Q: What does DFT (r2SCAN) give for Au3La3Y2 (Immm)?
A: The R at λ = 450 nm is 58 %, the R at λ = 550 nm is 59 %, the R at λ = 633 nm is 55 % and the R at λ = 650 nm is 55 %.

Task: estimate the DFT (r2SCAN) result for AlBIr2Y (Cmcm).
Answer: R at λ = 450 nm 45 %, R at λ = 550 nm 46 %, R at λ = 633 nm 47 % and R at λ = 650 nm 47 %

Q: What does DFT (r2SCAN) give for Ca2NRuZn (P4/mmm)?
A: The R at λ = 450 nm is 62 %, the R at λ = 550 nm is 62 %, the R at λ = 633 nm is 59 % and the R at λ = 650 nm is 59 %.

Task: estimate the DFT (r2SCAN) result for GeIrYb (Pnma).
Answer: R at λ = 450 nm 42 %, R at λ = 550 nm 43 %, R at λ = 633 nm 48 % and R at λ = 650 nm 48 %

Task: estimate the DFT (r2SCAN) result for B6Ta3Ti2 (Cmmm).
Answer: R at λ = 450 nm 49 %, R at λ = 550 nm 51 %, R at λ = 633 nm 55 % and R at λ = 650 nm 55 %

Q: What does DFT (r2SCAN) give for Ca2GaIn3 (P3m1)?
A: The R at λ = 450 nm is 65 %, the R at λ = 550 nm is 68 %, the R at λ = 633 nm is 68 % and the R at λ = 650 nm is 67 %.

Q: What does r²SCAN+rVV10 give for RbSnGeTe3 (Cmcm)?
A: The R at λ = 450 nm is 37 %, the R at λ = 550 nm is 34 %, the R at λ = 633 nm is 35 % and the R at λ = 650 nm is 35 %.

Q: What does DFT (r2SCAN) give for Ca2Ge2Pd5 (P4/mmm)?
A: The R at λ = 450 nm is 55 %, the R at λ = 550 nm is 60 %, the R at λ = 633 nm is 63 % and the R at λ = 650 nm is 62 %.

Q: What does DFT (r2SCAN) give for Mg3Ni2Sn3 (Cmcm)?
A: The R at λ = 450 nm is 57 %, the R at λ = 550 nm is 55 %, the R at λ = 633 nm is 54 % and the R at λ = 650 nm is 55 %.

Task: estimate the DFT (r2SCAN) result for TaFe2Zn (Fm-3m).
Answer: R at λ = 450 nm 46 %, R at λ = 550 nm 48 %, R at λ = 633 nm 52 % and R at λ = 650 nm 53 %

Q: What does DFT (r2SCAN) give for Ni5Sb3Y (Cmcm)?
A: The R at λ = 450 nm is 44 %, the R at λ = 550 nm is 48 %, the R at λ = 633 nm is 51 % and the R at λ = 650 nm is 50 %.

Task: estimate the DFT (r2SCAN) result for IrPZr2 (P2_1/m).
Answer: R at λ = 450 nm 44 %, R at λ = 550 nm 46 %, R at λ = 633 nm 48 % and R at λ = 650 nm 48 %

Task: estimate the DFT (r2SCAN) result for Ag6Ga (R-3m).
Answer: R at λ = 450 nm 61 %, R at λ = 550 nm 79 %, R at λ = 633 nm 89 % and R at λ = 650 nm 89 %

Q: What does DFT (r2SCAN) give for Cu2Ge4HfTi (P4mm)?
A: The R at λ = 450 nm is 51 %, the R at λ = 550 nm is 56 %, the R at λ = 633 nm is 54 % and the R at λ = 650 nm is 54 %.

Task: estimate the DFT (r2SCAN) result for Cu2Mg4Pd (R-3m).
Answer: R at λ = 450 nm 65 %, R at λ = 550 nm 72 %, R at λ = 633 nm 78 % and R at λ = 650 nm 79 %

Q: What does DFT (r2SCAN) give for AuCa2Sn (Fm-3m)?
A: The R at λ = 450 nm is 56 %, the R at λ = 550 nm is 52 %, the R at λ = 633 nm is 59 % and the R at λ = 650 nm is 60 %.